First-principles data

binary-encounter-Bethe (BEB) theory on Hartree-Fock orbitals with an ωB97M-V threshold gives gaseous B(GeH3)Cl2 (name: dichloro(germyl)borane) (remark: this method missed its lab check) a maximum total electron ionization cross section σ$_{max}$ of 12.1 Å².
binary-encounter-Bethe (BEB) theory on Hartree-Fock orbitals with an ωB97M-V threshold gives gaseous BMe2(SiMe3) (name: dimethyl(trimethylsilyl)borane) (remark: this method missed its lab check) a maximum total electron ionization cross section σ$_{max}$ of 20.1 Å².
binary-encounter-Bethe (BEB) theory on G0W0 levels//ωB97X-D3(BJ) predicts that gaseous Y(NH2)(OEt)2 (name: amidodiethoxoyttrium) (remark: not checked against measurements) has a maximum total electron ionization cross section σ$_{max}$ of 23.7 Å² and an electron energy E$_{max}$ at peak ionization cross section of 76 eV.
binary-encounter-Bethe (BEB) theory on Hartree-Fock orbitals with an ωB97M-V threshold predicts that gaseous GeI3 (name: triiodogermyl radical) (remark: this method missed its lab check) has a maximum total electron ionization cross section σ$_{max}$ of 18.7 Å².
binary-encounter-Bethe (BEB) theory on Hartree-Fock orbitals with an ωB97M-V threshold gives gaseous B(SiH3) (name: (silyl)boron) (remark: this method missed its lab check; a structure keeps a stray imaginary mode) a maximum total electron ionization cross section σ$_{max}$ of 7.03 Å².
binary-encounter-Bethe (BEB) theory on Hartree-Fock orbitals with an ωB97M-V threshold gives gaseous SiMe(NMe2)3 (name: tris(dimethylamino)(methyl)silane) (remark: this method missed its lab check) a maximum total electron ionization cross section σ$_{max}$ of 28.8 Å².
binary-encounter-Bethe (BEB) theory on G0W0 levels//ωB97X-D3(BJ) predicts that gaseous SF2 (name: sulfur difluoride) (remark: this method missed its lab check) has a maximum total electron ionization cross section σ$_{max}$ of 5.46 Å².
binary-encounter-Bethe (BEB) theory on G0W0 levels//ωB97X-D3(BJ) predicts that gaseous Ir(acac)3 (name: tris(acetylacetonato)iridium) (remark: not checked against measurements) has a maximum total electron ionization cross section σ$_{max}$ of 57.7 Å² and an electron energy E$_{max}$ at peak ionization cross section of 77 eV.
binary-encounter-Bethe (BEB) theory on Hartree-Fock orbitals with an ωB97M-V threshold predicts that gaseous InH(NMe2) (name: (dimethylamido)hydridoindium) (remark: this method missed its lab check) has a maximum total electron ionization cross section σ$_{max}$ of 12.5 Å².
binary-encounter-Bethe (BEB) theory on G0W0 levels//ωB97X-D3(BJ) gives gaseous AlMe(NCO) (name: (isocyanato)(methyl)aluminium) (remark: this method missed its lab check) a maximum total electron ionization cross section σ$_{max}$ of 11.0 Å².
binary-encounter-Bethe (BEB) theory on G0W0 levels//ωB97X-D3(BJ) gives gaseous BrF3 (name: bromine trifluoride) (remark: this method missed its lab check) a maximum total electron ionization cross section σ$_{max}$ of 7.13 Å².
binary-encounter-Bethe (BEB) theory on G0W0 levels//ωB97X-D3(BJ) predicts that gaseous AlCl2 (name: aluminium dichloride) (remark: this method missed its lab check) has a maximum total electron ionization cross section σ$_{max}$ of 9.93 Å².
binary-encounter-Bethe (BEB) theory on G0W0 levels//ωB97X-D3(BJ) predicts that gaseous SnHF2 (name: difluorohydridotin) (remark: this method missed its lab check) has a maximum total electron ionization cross section σ$_{max}$ of 6.26 Å².
binary-encounter-Bethe (BEB) theory on G0W0 levels//ωB97X-D3(BJ) predicts that gaseous Sn(SH) (name: (sulfanyl)tin) (remark: this method missed its lab check) has a maximum total electron ionization cross section σ$_{max}$ of 9.69 Å².
binary-encounter-Bethe (BEB) theory on G0W0 levels//ωB97X-D3(BJ) predicts that gaseous InMeF2 (name: difluoro(methyl)indium) (remark: this method missed its lab check) has a maximum total electron ionization cross section σ$_{max}$ of 9.43 Å².
binary-encounter-Bethe (BEB) theory on G0W0 levels//ωB97X-D3(BJ) predicts that gaseous MoMe2 (name: dimethylmolybdenum) (remark: not checked against measurements) has a maximum total electron ionization cross section σ$_{max}$ of 14.1 Å² and an electron energy E$_{max}$ at peak ionization cross section of 65 eV.
binary-encounter-Bethe (BEB) theory on G0W0 levels//ωB97X-D3(BJ) predicts that gaseous SiMeI3 (name: triiodo(methyl)silane) (remark: this method missed its lab check) has a maximum total electron ionization cross section σ$_{max}$ of 22.9 Å².
binary-encounter-Bethe (BEB) theory on G0W0 levels//ωB97X-D3(BJ) predicts that gaseous IrOBr4 (name: tetrabromooxoiridium) (remark: not checked against measurements) has a maximum total electron ionization cross section σ$_{max}$ of 23.9 Å² and an electron energy E$_{max}$ at peak ionization cross section of 66 eV.
binary-encounter-Bethe (BEB) theory on G0W0 levels//ωB97X-D3(BJ) gives gaseous SbH(NEtMe)2 (name: bis(ethylmethylamido)hydridoantimony) (remark: this method missed its lab check) a maximum total electron ionization cross section σ$_{max}$ of 28.5 Å².
binary-encounter-Bethe (BEB) theory on G0W0 levels//ωB97X-D3(BJ) predicts that gaseous MoO2(acac)2 (name: bis(acetylacetonato)dioxomolybdenum) (remark: not checked against measurements) has a maximum total electron ionization cross section σ$_{max}$ of 39.1 Å² and an electron energy E$_{max}$ at peak ionization cross section of 82 eV.
binary-encounter-Bethe (BEB) theory on G0W0 levels//ωB97X-D3(BJ) gives gaseous GaMe(OH) (name: hydroxo(methyl)gallium) (remark: this method missed its lab check) a maximum total electron ionization cross section σ$_{max}$ of 8.68 Å².
binary-encounter-Bethe (BEB) theory on G0W0 levels//ωB97X-D3(BJ) gives gaseous In(OAc)2 (name: bis(acetato)indium) (remark: this method missed its lab check) a maximum total electron ionization cross section σ$_{max}$ of 19.9 Å².
binary-encounter-Bethe (BEB) theory on G0W0 levels//ωB97X-D3(BJ) predicts that gaseous SeMe(NHtBu) (name: (tert-butylamido)(methyl)selenium) (remark: this method missed its lab check) has a maximum total electron ionization cross section σ$_{max}$ of 22.3 Å².
binary-encounter-Bethe (BEB) theory on G0W0 levels//ωB97X-D3(BJ) predicts that gaseous Al(NEt2)3 (name: tris(diethylamido)aluminium) (remark: this method missed its lab check) has a maximum total electron ionization cross section σ$_{max}$ of 47.1 Å².
binary-encounter-Bethe (BEB) theory on G0W0 levels//ωB97X-D3(BJ) predicts that gaseous NbOF3 (name: trifluorooxoniobium) (remark: not checked against measurements) has a maximum total electron ionization cross section σ$_{max}$ of 8.77 Å² and an electron energy E$_{max}$ at peak ionization cross section of 110 eV.
binary-encounter-Bethe (BEB) theory on Hartree-Fock orbitals with an ωB97M-V threshold predicts that gaseous Si(OMe)2(OtBu) (name: (tert-butoxo)dimethoxosilicon) (remark: this method missed its lab check) has a maximum total electron ionization cross section σ$_{max}$ of 22.7 Å².
binary-encounter-Bethe (BEB) theory on G0W0 levels//ωB97X-D3(BJ) predicts that gaseous Te(tBu)2 (name: bis(tert-butyl)tellurium) (remark: this method missed its lab check) has a maximum total electron ionization cross section σ$_{max}$ of 30.0 Å².
binary-encounter-Bethe (BEB) theory on G0W0 levels//ωB97X-D3(BJ) predicts that gaseous Pd(PF3)3 (name: tris(trifluorophosphine)palladium) (remark: not checked against measurements) has a maximum total electron ionization cross section σ$_{max}$ of 23.7 Å² and an electron energy E$_{max}$ at peak ionization cross section of 104 eV.
binary-encounter-Bethe (BEB) theory on Hartree-Fock orbitals with an ωB97M-V threshold gives gaseous NBr2 (name: nitrogen dibromide) (remark: this method missed its lab check) a maximum total electron ionization cross section σ$_{max}$ of 9.33 Å².
binary-encounter-Bethe (BEB) theory on Hartree-Fock orbitals with an ωB97M-V threshold predicts that gaseous AsH(CF3) (name: hydrido(trifluoromethyl)arsenic) (remark: this method missed its lab check) has a maximum total electron ionization cross section σ$_{max}$ of 7.75 Å².
binary-encounter-Bethe (BEB) theory on G0W0 levels//ωB97X-D3(BJ) gives gaseous GeHMe3 (name: trimethylgermane) (remark: this method missed its lab check) a maximum total electron ionization cross section σ$_{max}$ of 13.8 Å².
binary-encounter-Bethe (BEB) theory on Hartree-Fock orbitals with an ωB97M-V threshold gives gaseous Se(NMe2) (name: (dimethylamido)selenium) (remark: this method missed its lab check) a maximum total electron ionization cross section σ$_{max}$ of 11.9 Å².